DFT results

| Crystal | Space group | Case | Method | Remark | Result |
|---|---|---|---|---|---|
| cubic Y2O3 | Ia-3, No. 206 | Ge-Si pair (GeY–SiY), charge +1, spin 1/2, on the Y site with 6 O at a mean 2.28 Å and the Y site with 6 O at a mean 2.28 Å, about C1 symmetry, nucleus: O with 3 Y at 2.17 to 2.24 Å, 2.59 Å from the atom with the most spin, the higher in isotropic coupling's size of 2 such | r²SCAN on HSE06 geometries | this charge is never the stable one; in a test radical the isotropic part was over 25% off the all-electron value | isotropic part of the ¹⁷O hyperfine tensor -48.8 MHz; A_dip(¹⁷O) (A∥ = A_iso + 2A_dip) -11.5 MHz |
| alpha-Al2O3 | R-3c | Zr on Al's site next to interstitial H, charge -1, spin 1/2, about C1 symmetry, nucleus: O with 3 Al at 1.81 to 1.90 Å and 1 Zr at 2.11 Å, 2.11 Å from the atom with the most spin | DFT-HSE06 | - | isotropic part of the ¹⁷O hyperfine tensor 2.27 MHz; A_dip(¹⁷O) (A∥ = A_iso + 2A_dip) -5.31 MHz; ¹⁷O nuclear quadrupole coupling e²Qq/h 2.53 MHz; EFG asymmetry (Vxx − Vyy)/Vzz 0.75; atomic spin population (Voronoi partitioning) 0.058 electrons; p-orbital spin population in the atom's PAW sphere 0.013 electrons |
| rock-salt MgO | - | N-Na pair (NO–NaMg), charge +1, spin 1/2, about Cs symmetry, nucleus: O with 1 N at 1.46 Å and 4 Mg at 2.01 to 2.26 Å, 1.46 Å from the atom with the most spin | DD-PBE0 on HSE06 geometries | this charge is never the stable one | isotropic part of the ¹⁷O hyperfine tensor -14.1 MHz; A_dip(¹⁷O) (A∥ = A_iso + 2A_dip) -21.3 MHz; ¹⁷O nuclear quadrupole coupling e²Qq/h -13.6 MHz; atomic spin population (Voronoi partitioning) 0.101 electrons |
| α-quartz SiO2 | P3221 | Al on Si's site next to Ga on Si's site, charge -1, spin 1/2, about C1 symmetry, nucleus: O with 1 Si at 1.58 Å and 1 Al at 1.70 Å, 2.71 Å from the atom with the most spin | PBEsol on HSE06 geometries | - | isotropic part of the ¹⁷O hyperfine tensor -0.92 MHz; A_dip(¹⁷O) (A∥ = A_iso + 2A_dip) -10.0 MHz; ¹⁷O nuclear quadrupole coupling e²Qq/h -3.11 MHz; atomic spin population (Voronoi partitioning) 0.062 electrons |
| baddeleyite-type HfO2 | - | Ca-Ta pair (CaHf–TaHf), charge 0, spin 1/2, about C1 symmetry, nucleus: O with 1 O at 2.12 Å and 4 Hf at 2.21 to 2.36 Å, 2.12 Å from the atom with the most spin | DD-PBE0 on HSE06 geometries | this charge is never the stable one | isotropic part of the ¹⁷O hyperfine tensor -68.3 MHz; A_dip(¹⁷O) (A∥ = A_iso + 2A_dip) -60.3 MHz; ¹⁷O nuclear quadrupole coupling e²Qq/h -5.77 MHz; atomic spin population (Voronoi partitioning) 0.368 electrons |
| wurtzite ZnO | P63mc, No. 186 | Ag-Al pair (AgZn–AlZn), charge +1, spin 1/2, about C1 symmetry, nucleus: O with 3 Zn at 1.94 to 1.99 Å and 1 Ag at 2.13 Å, 2.13 Å from the atom with the most spin | PBEsol on HSE06 geometries | - | isotropic part of the ¹⁷O hyperfine tensor -6.85 MHz; A_dip(¹⁷O) (A∥ = A_iso + 2A_dip) -15.2 MHz; ¹⁷O nuclear quadrupole coupling e²Qq/h -1.34 MHz; atomic spin population (Voronoi partitioning) 0.094 electrons |
| tetragonal SrTiO3 | - | substitutional Ru impurity at the Ti site (RuTi), charge +2, spin 1, about C1 symmetry, nucleus: O with 1 Ru at 1.91 Å, 1 Ti at 2.09 Å and 3 Sr at 2.75 to 2.79 Å, 1.91 Å from the atom with the most spin | DD-PBE0 on HSE06 geometries | some of the distortion may be the host's own | isotropic part of the ¹⁷O hyperfine tensor -4.65 MHz; A_dip(¹⁷O) (A∥ = A_iso + 2A_dip) 7.56 MHz; ¹⁷O nuclear quadrupole coupling e²Qq/h -4.87 MHz; atomic spin population (Voronoi partitioning) 0.182 electrons |
| m-ZrO2 | - | Ge-Ta pair (GeZr–TaZr), charge 0, spin 1/2, about C1 symmetry, nucleus: O with 3 Zr at 2.09 to 2.18 Å, 2.54 Å from the atom with the most spin | PBEsol on HSE06 geometries | this charge is never the stable one | isotropic part of the ¹⁷O hyperfine tensor -30.9 MHz; A_dip(¹⁷O) (A∥ = A_iso + 2A_dip) -5.24 MHz; ¹⁷O nuclear quadrupole coupling e²Qq/h -1.35 MHz; atomic spin population (Voronoi partitioning) 0.047 electrons |